With MS2, we obtain for L10 PtZn (-1% biaxial strain parallel to (001)) an electronic DOS in a window of about ±0.2 eV centered on the Fermi energy of 0.235 states/eV per atom and a ⟨v_F⟩ of 11.04 10⁵ m/s. Calculations on Ti4HgPbC2 (space group #187) (+1% biaxial strain parallel to (11-20)) with DFT (PBEsol) yield an electronic DOS in a window of about ±0.2 eV centered on the Fermi energy of 0.416 states/eV per atom, an elastic strain energy of 2.676 meV atom⁻¹ and a mean in-plane stress σ_∥ (positive = tensile) of 2.855 GPa. With AM05, we obtain for La2BiTiO6 (space group #225) an electronic DOS in a window of about ±0.2 eV centered on the Fermi energy of 0.716 states/eV per atom. Calculations on Mg2Bi (space group P-6m2) with PBE+D3(BJ)+SOC yield an electronic DOS in a window of about ±0.2 eV centered on the Fermi energy of 0.557 states/eV per atom and a ⟨v_F⟩ of 7.778 10⁵ m/s. Calculations on AlWMo (space group Imm2) with SCAN yield an electronic DOS in a window of about ±0.2 eV centered on the Fermi energy of 0.591 states/eV per atom and a ⟨v_F⟩ of 5.197 10⁵ m/s. Calculations on zirconium monosulfide (ZrS) (space group #194) with DFT (PBEsol) yield an electronic DOS in a window of about ±0.2 eV centered on the Fermi energy of 0.416 states/eV per atom. With optB88-vdW, we obtain for Mo2CoNiSi2 (space group #166) an electronic DOS in a window of about ±0.2 eV centered on the Fermi energy of 0.648 states/eV per atom. With r2SCAN+rVV10, we obtain for Ga2NP (space group #164) an electronic DOS in a window of about ±0.2 eV centered on the Fermi energy of 0.311 states/eV per atom and a ⟨v_F⟩ of 9.467 10⁵ m/s.